DFT results

PBE+D3(BJ) run on Mo3NbS7Se in P3m1, -0.5% isotropic strain within the (0001) plane finished: a = 3.186 angstrom, c-axis length = 24.17 angstrom, crystal density = 5.347 g/cc, mean distance to the closest neighbouring atom = 2.423 angstrom, shortest Nb–X distance (X in the first shell) = 2.440 angstrom, longest Nb–X distance (X = first-shell neighbor) = 2.442 angstrom
LDA run on ordered Ta0.5Nb0.5N in Cm, uniaxial [001] strain of +1.2% finished: a = 10.32 angstrom, cell length b = 5.742 angstrom, c-axis length = 5.227 angstrom, crystal density = 11.25 g/cc, mean distance to the closest neighbouring atom = 2.074 angstrom, shortest Nb–X distance (X in the first shell) = 2.037 angstrom
GGA-PBE run on O6PbSn2Sr in I-42m finished: a = 5.756 angstrom, c-axis length = 8.379 angstrom, crystal density = 7.517 g/cc, mean distance to the closest neighbouring atom = 2.195 angstrom, shortest Sn–X distance (X in the first shell) = 2.084 angstrom, longest Sn–X distance (X = first-shell neighbor) = 2.095 angstrom
r²SCAN run on Ta3NbC4 in Pmmm finished: a = 3.162 angstrom, cell length b = 4.474 angstrom, c-axis length = 6.322 angstrom, crystal density = 12.70 g/cc, mean distance to the closest neighbouring atom = 2.225 angstrom